Computed values

According to r2SCAN+rVV10 on r2SCAN geometries, the recoil ejection of O from the surface of bare amorphous HfO2 (kick along the outward normal to the O atom, which has 4 O-Hf bonds to the surface and lies 2.20 Å below the highest atom, 1.19 nm² cell at 0 K) (remark: not checked against measurements; a learned potential made the glass) has a ΔE for removal of neutral O to infinity (all atoms frozen) of 9.54 eV. According to r2SCAN+rVV10, the band of the antisymmetric Mo-Cl stretch of Cl bonded to Mo (one mode per cell) at the reacting site after the step O-MoCl4* + AlMe3 → O-MoMeCl3* + AlMe2Cl (earlier: MoCl5 binds at O-H and loses Cl as HCl) on OH-terminated α-cristobalite SiO₂(101) with 4.9 single Si-OH groups per nm² (simulation cell of 1.6 nm²) (remark: such values missed their lab check in r2SCAN+rVV10; the product may have lower forms; less sure, as it couples to atoms that were held) has a harm. freq. of 376 cm-1 and a harmonic frequency with H replaced by D of 373 cm-1. According to HSE, interstitially incorporated F close to where the SiO₂ film meets the Si(001) substrate in model 2 (1.3 Å into the Si from interface 1, bonded to 2 Si at charge +1 and to 1 Si at charge -1, E_F at the Si VBM, vs. F₂ molecules) (remark: one site in one model; includes a wider rearrangement of the stack; its rebonding leaves an atom further out short of a bond; the defect moves or rebonds away from this site; its depth differs with its charge; not checked against measurements) has a ΔH_f (q = -1) of -2.78 eV. According to GGA-PBEsol, diffusion of the pair of substitutional S and a vacancy on Si sites along the (113) twin boundary in C54 TiSi2 (axes labelled shortest to longest as a, b, c) (remark: not checked against measurements) has an E_seg relative to the same defect in bulk TiSi₂ (negative = bound) of -1.83 eV. At the PBEsol on HSE06 geometries level, substitutional aluminum on the lanthanum site paired with an oxygen vacancy in hexagonal La₂O₃ (P3̄m1) (charge -1, spin 1/2, on the O site with 4 La at a mean 2.39 Å, about Cs symmetry, nucleus: La with 7 O at 2.37 to 2.81 Å, 3.91 Å from the atom with the most spin) (remark: hardly checked against measurements for such a metal; the orbital term is left out, and may be large; the isotropic part lacks core polarization) shows an A_iso(¹³⁹La) of -2.76 MHz and a ¹³⁹La dipolar hyperfine term A_dip (A∥ = A_iso + 2A_dip) of 3.05 MHz. According to r2SCAN+rVV10, the etch step *Al + *OH + HI(g) → *Al-I + H2O(g) (HI turning OH into H2O) on hydroxylated α-Al₂O₃(11̄02) with 4.1 terminal and 4.1 bridging OH per nm² (in-plane cell area of 1.22 nm²) (remark: not checked against measurements) has an E(separated products) − E(separated reactants) of 0.04 eV, a ΔE_rxn (separated reactants → separated products, best site found) of -0.26 eV and a reaction energy ΔE_r (free reactants to adsorbed products, desorption excluded) of -1.49 eV. At the HSE06 ΔSCF level, an added F atom (bonded to 1 Ga at 1.87 Å and 1 Al at 2.10 Å with an angle of 120°; 0.5 Å into the amorphous Al2O3 from the interface) at a Ga dangling bond (backed by two As and one O) with added F (charge 0; at the interface) in a stack of Al₂O₃/cation-terminated In₀.₅Ga₀.₅As(001) (remark: atoms' shifts narrowly missed their lab check; one small model of the interface; the alloy is an ordered stand-in) shows a F 1s line position on the binding-energy scale (In₀.₅Ga₀.₅As VBM at zero, calibrated to one measured line) of 683.74 eV. At the ωB97M-V/SMD//B3LYP-D4 level, the third first-order saddle point in the Br₂-driven aqueous oxidation of the Cd-S bond of the CdS cluster model Cd(OH)(H₂O)₂-SH (3 further explicit waters, etchant at 1 mol/L, multistep oxidation; at this point: Cd-Br forms) shows a Wiberg bond index (WBI) for the Cd-S bond to the departing group of 0.33, a q_IAO(central Cd) of 1.50 e, a charge of the departing S atom in the intrinsic atomic orbital basis of -0.54 e and a Wiberg bond index (WBI) for the incipient Cd–Br bond of 0.05.